First-principles data

| formula | symmetry | case | method | remark | result |
|---|---|---|---|---|---|
| magnesium oxide (MgO) | - | Sr incorporated on the Mg sublattice | r²SCAN | - | unpaired electron count at charge +1 1; unpaired electron count at charge 0 0.0 |
| AlSb | F-43m | interstitial Ru | r2SCAN+rVV10 | the spin is unsure; a lower state may be missing | unpaired electron count at charge +2 0.0; unpaired electron count at charge +1 1; unpaired electron count at charge 0 2; unpaired electron count at charge -2 0.0; on-site magnetic moment of Ru in the +1 charge state, integrated over the PAW sphere 0.88 Bohr magnetons; on-site magnetic moment of Ru in the 0 charge state, integrated over the PAW sphere 1.52 Bohr magnetons |
| ZnInGaO4 | R3m | N on O's site, on the 3a site with 3 Ga neighbours at a mean 1.91 Å | r²SCAN | - | unpaired electron count at charge +1 0.0; unpaired electron count at charge 0 1; unpaired electron count at charge -1 0.0; on-site magnetic moment of N in the 0 charge state, integrated over the PAW sphere 0.56 Bohr magnetons |
| rutile MgF2 | P42/mnm | interstitial Si | r²SCAN | the spin is unsure; a lower state may be missing | unpaired electron count at charge +4 0.0; unpaired electron count at charge +1 1; unpaired electron count at charge 0 0.0; unpaired electron count at charge -1 1; unpaired electron count at charge -2 0.0; unpaired electron count at charge -3 1 |
| α-GeSe | Pnma | Ga on Ge's site | r2SCAN+rVV10 | - | unpaired electron count at charge +1 0.0; unpaired electron count at charge 0 1; unpaired electron count at charge -1 0.0; on-site magnetic moment of Ga in the 0 charge state, integrated over the PAW sphere 0.23 Bohr magnetons |
| molybdenite (MoS2) | P63/mmc | Ge incorporated on the Mo sublattice | r2SCAN+rVV10 | the spin is unsure | unpaired electron count at charge -1 1; unpaired electron count at charge -2 0.0; on-site magnetic moment of Ge in the -1 charge state, integrated over the PAW sphere 0.01 Bohr magnetons |
| indium phosphide (InP) | - | interstitial As | r2SCAN+rVV10 | the spin is unsure; a lower state may be missing | unpaired electron count at charge +3 0.0 |
| HfZrO4 | Cmmm | Na on Hf's site | r²SCAN | - | unpaired electron count at charge -1 0.0; unpaired electron count at charge -2 1; unpaired electron count at charge -3 0.0 |
| rhombohedral YOF | - | interstitial Mo | r²SCAN | the spin is unsure; a lower state may be missing | unpaired electron count at charge +6 0.0; unpaired electron count at charge +5 1; unpaired electron count at charge +4 2; unpaired electron count at charge +3 1; unpaired electron count at charge +2 0.0; unpaired electron count at charge +1 1 |
| rhombohedral Sb2Te3 | - | Ga incorporated on the Sb sublattice | r2SCAN+rVV10 | - | unpaired electron count at charge 0 0.0; unpaired electron count at charge -1 1; unpaired electron count at charge -2 0.0; on-site magnetic moment of Ga in the -1 charge state, integrated over the PAW sphere 0.14 Bohr magnetons |
| cubic SrTiO3 | Pm-3m | N on O's site | r²SCAN | the spin is unsure | unpaired electron count at charge +3 2; unpaired electron count at charge +2 1; unpaired electron count at charge -1 0.0; on-site magnetic moment of N in the +3 charge state, integrated over the PAW sphere 0.85 Bohr magnetons; on-site magnetic moment of N in the +2 charge state, integrated over the PAW sphere 0.47 Bohr magnetons |
| WO3 | P21/c | B on W's site | r²SCAN | - | unpaired electron count at charge +3 0.0; unpaired electron count at charge +2 1; unpaired electron count at charge +1 0.0; unpaired electron count at charge -3 0.0 |
| cubic Y2O3 | Ia-3 | interstitial Si | r²SCAN | the spin is unsure; a lower state may be missing | unpaired electron count at charge +4 0.0; unpaired electron count at charge +2 0.0; unpaired electron count at charge 0 0.0; unpaired electron count at charge -1 1; unpaired electron count at charge -2 0.0; on-site magnetic moment of Si in the -1 charge state, integrated over the PAW sphere 0.06 Bohr magnetons |
| B-Ta2O5 | - | Ce incorporated on the Ta sublattice | r²SCAN | - | unpaired electron count at charge +1 0.0; unpaired electron count at charge -1 0.0; unpaired electron count at charge -2 1; on-site magnetic moment of Ce in the -2 charge state, integrated over the PAW sphere 0.82 Bohr magnetons |
| cubic indium aluminum arsenide (In3AlAs4) | P-43m | Sn incorporated on the As sublattice, alloy with an ordered atomic arrangement | r2SCAN+rVV10 | the spin is unsure | unpaired electron count at charge 0 1; unpaired electron count at charge -1 0.0 |
| rhombohedral InSe | - | Sb incorporated on the Se sublattice, Wyckoff 3a site, 3-fold coordinated by In, mean neighbour distance 2.65 Å | r2SCAN+rVV10 | - | unpaired electron count at charge 0 1; unpaired electron count at charge -1 0.0; on-site magnetic moment of Sb in the 0 charge state, integrated over the PAW sphere 0.11 Bohr magnetons |
| orthorhombic tantalum nitride (Ta3N5) | Cmcm | Mo incorporated on the Ta sublattice, 8f site, 6-fold N coordination, ⟨d⟩ = 2.09 Å | r²SCAN | the spin is unsure | unpaired electron count at charge +1 0.0; unpaired electron count at charge 0 1; unpaired electron count at charge -1 2; on-site magnetic moment of Mo in the 0 charge state, integrated over the PAW sphere 0.70 Bohr magnetons; on-site magnetic moment of Mo in the -1 charge state, integrated over the PAW sphere 1.32 Bohr magnetons |
| 4H-SiC | - | Mo incorporated on the Si sublattice, Wyckoff 2a site, 4-fold coordinated by C, mean neighbour distance 1.88 Å | r²SCAN | the spin is unsure | unpaired electron count at charge +2 0.0; unpaired electron count at charge +1 1; unpaired electron count at charge 0 2; on-site magnetic moment of Mo in the +1 charge state, integrated over the PAW sphere 0.81 Bohr magnetons; on-site magnetic moment of Mo in the 0 charge state, integrated over the PAW sphere 1.60 Bohr magnetons |
| ferroelectric LiNbO3 | R3c | Cl incorporated on the O sublattice | r²SCAN | - | unpaired electron count at charge +1 0.0; unpaired electron count at charge 0 1 |
| rutile GeO2 | P42/mnm | interstitial Al | r²SCAN | a lower state may be missing | unpaired electron count at charge +3 0.0; unpaired electron count at charge +2 1 |
| h-BN | - | vanadium incorporated on the B sublattice | r2SCAN+rVV10 | - | unpaired electron count at charge +2 0.0; unpaired electron count at charge +1 1; unpaired electron count at charge 0 2; unpaired electron count at charge -1 3; on-site magnetic moment of V in the +1 charge state, integrated over the PAW sphere 0.97 Bohr magnetons; on-site magnetic moment of V in the 0 charge state, integrated over the PAW sphere 1.70 Bohr magnetons |
| polar orthorhombic ZrO2 | - | interstitial Au | r²SCAN | the spin is unsure; a lower state may be missing; the guest may have taken a host atom's site | unpaired electron count at charge -1 0.0 |
| Ge | - | interstitial Mn | r²SCAN | a lower state may be missing | unpaired electron count at charge +2 5; unpaired electron count at charge +1 4; unpaired electron count at charge 0 3; on-site magnetic moment of Mn in the +2 charge state, integrated over the PAW sphere 4.05 Bohr magnetons; on-site magnetic moment of Mn in the +1 charge state, integrated over the PAW sphere 3.60 Bohr magnetons; on-site magnetic moment of Mn in the 0 charge state, integrated over the PAW sphere 3.27 Bohr magnetons |
| alpha-GeTe | R3m | vanadium (V, which isn't a vacancy) on Ge's site | r2SCAN+rVV10 | - | unpaired electron count at charge 0 3; on-site magnetic moment of V in the 0 charge state, integrated over the PAW sphere 2.61 Bohr magnetons |
| A-type La2O3 | - | Bi incorporated on the La sublattice | r²SCAN | - | unpaired electron count at charge 0 0.0; unpaired electron count at charge -2 0.0; unpaired electron count at charge -3 1; unpaired electron count at charge -4 0.0; on-site magnetic moment of Bi in the -3 charge state, integrated over the PAW sphere 0.34 Bohr magnetons |
| zinc-blende CdS | - | Zr incorporated on the Cd sublattice | r²SCAN | the spin is unsure | unpaired electron count at charge +2 0.0; unpaired electron count at charge +1 1 |
| zinc-blende GeSi | F-43m | Cr incorporated on the Si sublattice | r²SCAN | - | unpaired electron count at charge 0 2; unpaired electron count at charge -1 3; on-site magnetic moment of Cr in the 0 charge state, integrated over the PAW sphere 2.73 Bohr magnetons; on-site magnetic moment of Cr in the -1 charge state, integrated over the PAW sphere 2.95 Bohr magnetons |
| B3 AlP | - | Fe incorporated on the Al sublattice | r²SCAN | - | unpaired electron count at charge 0 5; unpaired electron count at charge -1 4; on-site magnetic moment of Fe in the 0 charge state, integrated over the PAW sphere 3.61 Bohr magnetons; on-site magnetic moment of Fe in the -1 charge state, integrated over the PAW sphere 3.25 Bohr magnetons |
| tellurobismuthite (Bi2Te3) | - | B incorporated on the Te sublattice, 6c site, 3 Bi and 2 Te neighbors at an average distance of 3.36 Å | r2SCAN+rVV10 | - | unpaired electron count at charge +3 0.0; unpaired electron count at charge -1 0.0; unpaired electron count at charge -2 1; on-site magnetic moment of B in the -2 charge state, integrated over the PAW sphere 0.29 Bohr magnetons |
| C | Fd-3m | interstitial Co | r²SCAN | a lower state may be missing | unpaired electron count at charge +1 2; unpaired electron count at charge 0 1; unpaired electron count at charge -1 0.0; on-site magnetic moment of Co in the +1 charge state, integrated over the PAW sphere 1.17 Bohr magnetons; on-site magnetic moment of Co in the 0 charge state, integrated over the PAW sphere 0.56 Bohr magnetons |
| gallium nitride (GaN) | - | interstitial Ar | r²SCAN | the spin is unsure; a lower state may be missing | unpaired electron count at charge +2 0.0; unpaired electron count at charge +1 1; unpaired electron count at charge 0 0.0; on-site magnetic moment of Ar in the +1 charge state, integrated over the PAW sphere 0.11 Bohr magnetons |
| anatase TiO2 | I41/amd | Cu on Ti's site | r²SCAN | the spin is unsure | unpaired electron count at charge +3 0.0; unpaired electron count at charge +1 0.0; unpaired electron count at charge -1 2; unpaired electron count at charge -2 1; unpaired electron count at charge -3 0.0 |